{"compound": "Ag at the Σ9 (221)[1-10] symmetric tilt grain boundary in bcc Mo", "system": "1.12 solute atoms per nm²", "method": "PBEsol", "remark": "the same calculation in r2SCAN missed its lab check", "segregation energy at the most stable site, relative to the most stable site in bulk Mo (negative = bound) [eV]": -1.06}